DFT results

Ge (space group Fd-3m), in tension along [211], other stresses relaxed by r2SCAN => smallest germanium–germanium separation at maximum stress between atoms that were neighbours at zero strain 2.47 Å, longest Ge–Ge bond length at peak stress (bonds as defined in the unstrained crystal) 2.83 Å